Calculated properties

## Ga3P2As (C2/m, #12), neutral Vac_{Ga} center (next to 1 Ga and 3 P), 36-atom supercell
DFT (r2SCAN) results
theoretical largest gap near EF: 0.288 eV
theoretical HOMO-LUMO gap: 0.000 eV

## CdSnAsP (I2_12_12_1, #24)
r²SCAN+rVV10 results
electronic density of states near the Fermi level (within about 0.4 eV): 0.063 states/eV per atom

## Ta2Mo5C3N4 (P-6m2), P substituting for C (next to 3 Mo and 3 Ta), 8.33% P
DFT (r2SCAN) results
unit cell dimension a: 2.930 angstrom
c lattice constant: 20.04 angstrom
⟨d⟩ from the doped site to its 6 NNs: 2.343 angstrom
volume change per atom: 1.507 %

## BaPtAl2 (R3m, #160), neutral Vac_{Al} center (site 2 of 2), 32-atom supercell, referenced to the pure elements
SevenNet-l3i5 (machine-learned potential) results
formation enthalpy: 0.8 eV

## BPSe4 (I-4, #82), neutral H_{i} center, 30-atom supercell
DFT-PBEsol results
net spin magnetization integrated over the cell: 1 μB
maximum local spin moment: 0.132 μB

## (110) Hf5MoFe4 surface (P4/mmm, #123), 8.8-Å-thick slab
DFT (r2SCAN) results
E_surf: 2.2 J/m^2

## Mg2Pb3S3Se2 (C2/m, #12), Br_{S} center (next to 3 Mg and 3 Pb), sublattice concentration 1/9
PET-OMAD-S (machine-learned potential) results
substitutional energy: 0.0 eV

## Ge5Si2C9 (Pm, #6)
OFR2 results
electronic density of states near the Fermi level (within about 0.4 eV): 0.145 states/eV per atom

## indium monobismuthide (InBi) (Pmmn, #59), (010) surface plane, 8.5-Å-thick slab
HISS+SOC results
electronic density of states near the Fermi level (within about 0.2 eV): 0.439 states/eV per atom

## V6Mo (C2/m, #12)
r²SCAN+SOC results
theoretical electronic band gap: 0.0 eV

## LaRhPdGa2 (P4/nmm, #129)
hybrid DFT (HSE06) results
remark: doubtful: it includes the strain energy of another functional's geometry
formation energy: -1.0 eV atom⁻¹

## Y2PtZn5 (P2_1/m, #11), Ga_{Zn} center (9-fold site), sublattice concentration 1/20
DFT-PBEsol results
substitutional energy: -0.5 eV

## TaMoSe4, sheet
DFT (r2SCAN) results
unit cell dimension a: 3.398 angstrom
lattice constant b: 11.74 angstrom
thickness t measured between outermost atomic centres: 3.398 angstrom

## (010) Cu2SiSe3 surface (Cc, #9), 17.4-Å-thick slab
DFT-PBEsol results
theoretical electronic band gap: 0.3 eV

## (110) Sc3PtNi2 surface (P4/mmm, #123), 9.0-Å-thick slab
DFT-PBEsol results
electronic density of states near the Fermi level (within about 0.2 eV): 0.593 states/eV per atom

## Pd (Fm-3m), Ca substituting for Pd, 1 in 27
r²SCAN+SOC results
electronic density of states near the Fermi level (within about 0.4 eV): 1.535 states/eV per atom

## (11-20) NaYSSe surface (R3m, #160), 6.0-Å-thick slab
r²SCAN+D3(BJ)-ATM results
E_surf: 1.1 J/m^2

## fcc metallic silver, Ge_{Ag} center, sublattice concentration 1/27
hybrid DFT (HSE06) results
remark: doubtful
substitutional energy: 0.2 eV

## GdLuO3 (Pnma), (001) surface, 8.4 Å film
HISS results
E_vac − E_CBM: 1.8 eV

## Ti6CN (P-31c, #163), neutral N_{i} center, 48-atom supercell
SG4 results
electronic density of states near the Fermi level (within about 0.4 eV): 0.923 states/eV per atom

## Na4Zn2TiSnS2Se6 (Cm, #8)
DFT (r2SCAN) results
volume per atom: 25 Å3/atom

## tricopper silicide (Cu3Si) (P6_3/mmc, #194), (0001) surface plane, 8.1-Å-thick slab
hybrid DFT (HSE06) results
theoretical electronic band gap: 0.0 eV

## B6As5Sb (Pm), neutral As vacancy (site 4 of 5), 48-atom cell
hybrid DFT (HSE06) results
theoretical largest gap near EF: 0.562 eV
theoretical HOMO-LUMO gap: 0.000 eV
net spin magnetization integrated over the cell: 1 μB
maximum local spin moment: 0.215 μB

## W3Mo2Ge2Si8 (C2/m)
DFT (r2SCAN) results
electronic density of states near the Fermi level (within about 0.4 eV): 0.114 states/eV per atom